Computed values

Within r²SCAN, decohesion at a (100) layer of yttrium atoms substituting for copper in cubic copper (No. 225) (3.92 Y per nm² or 1 per 4 primitive cells of the plane, neutral cell, cut between atomic planes 1.79 Å apart) (remark: not checked against measurements) is found to have a relaxed work of separation W_sep (both surfaces combined) of 2.20 J m-2.
Within PBEsol on r²SCAN geometries, P on Ru's site in amorphous Ru80P20 (mean over sites) (remark: the same calculation in r2SCAN missed its lab check; a learned potential made the glass; some hops differ from the host atom's; sites were chosen for an easy hop of the host's atom) is found to have an activation energy offset from ruthenium self-diffusion by vacancy hopping (migration energy difference minus vacancy binding energy) of -0.30 eV.